According to DFT-HSE06, Hf1 Rh2 Sb2 Ti1 (space group I4̄2d, no. 122) has a calculated E_gap of 1.47 eV.